{"compound": "ordered Ta3Ge0.5Si0.5", "space_group": "Pm-3, cubic", "method": "PBEsol", "volume [Å³/atom]": 16.5}